DFT results

According to LDA, SrPbSn₂O₆ (R3) (remark: doubtful: it includes the strain energy of another functional's geometry) has a ΔE_mix vs. R-3 PbSnO₃ and R-3 SrSnO₃ of 1.555 meV atom⁻¹.